Computed values

Compound  System  Theory  Remark  Result
the aqueous cleavage of the Si-N bond of Si(NH2)(OH)2-NHSiH3 (a cluster model of silicon nitride) by acid hydrolysis with H3O⁺  3 further explicit waters, etchant at 1 mol/L, associative path  ωB97M-V/C-PCM//B3LYP-D4  this method missed its lab check; in ωB97M-V/SMD it lies below a neighboring minimum, so is no barrier from that side  relative Gibbs energy of TS2 (hydrogen transfer, 25 °C, separated reactants as zero) -3.7 kJ/mol
H$_3$O⁺-mediated Si–O bond hydrolysis in Si(OH)$_2$F–OSi(OH)$_3$ (SiO$_2$ cluster model) in aqueous solution  3 further explicit waters, etchant at 1 mol/L, associative path  ωB97M-V/SMD//B3LYP-D4  this method missed its lab check; in ωB97M-V/SMD it lies below a neighboring minimum, so is no barrier from that side; probably too high, as the hydronium must stay beside the bond  relative Gibbs energy of TS2 (hydrogen transfer, 25 °C, separated reactants as zero) 70.2 kJ/mol; ΔG(TS3, H transfer) vs. separated reactants at 25 °C 78.9 kJ/mol; ΔG(TS4) vs. separated reactants (Si–O cleavage, 25 °C) 74.2 kJ/mol